Calculated properties

Formula & System & Functional & Remark & Result \\
\hline
Si$_{0.5}$Ge$_{0.5}$(100)-(2×1), with one Cl on each dimer atom, after replacing 6.5 Cl per nm² by F & surface area of 1.23 nm² per cell & r2SCAN+rVV10 & a rebuilt layer, which a real surface needn't reach; from a provisional projection; one random arrangement of the alloy & mean Si–Ge back-bond ICOHP on the unmodified surface (bonds that stay intact, surface Si later lifted and bonded to 3 added F) -4.80 eV; mean post-modification ICOHP of the unbroken back bonds to germanium for a lifted surface silicon atom bonded to 3 of the added fluorine atoms -6.26 eV \\
Ge(111), with one H on each top Ge atom, after replacing 2.4 H per nm² by I & 1.25 nm² cell & r2SCAN+rVV10 & from a provisional projection & pre-modification mean ICOHP of the Ge-Ge back bonds that survive, at surface Ge that becomes bonded to 1 added I -5.29 eV; mean ICOHP of the intact Ge–Ge back bonds after modification, for surface Ge bonded to 1 added I -5.25 eV \\